{"compound": "Ca₆Ge₂Se₃S₅", "space_group": "R3m", "method": "an optimally tuned hybrid with spin-orbit coupling", "computed band gap [eV]": 1.85}